Computed values

tetragonal MgFe2Rh3 (P4/mmm)
functional: DFT (r2SCAN)
shear modulus: 98.0 GPa
Young's modulus: 248 GPa
Poisson ratio: 0.27
density: 8.86 g/cm³
hydrostatic bulk modulus: 176 GPa
universal anisotropy index: 0.10

orthorhombic MoO2Br2 (Pmm2)
functional: r²SCAN+rVV10
volume: 25 Å³ per atom

tetragonal TiNi14Sn (P4/mmm)
functional: DFT (r2SCAN)
states at the Fermi level per eV per atom of its element (Ti 3d): 0.46
states at the Fermi level per eV per atom of its element (Ni 3d): 1.15
states at the Fermi level per eV per atom of its element (Sn 5s): 0.028
states at the Fermi level per eV per atom of its element (Sn 5p): 0.30

monoclinic Ag3SF (C2/m)
functional: DFT (r2SCAN)
elastic constant (C46): -3.6 GPa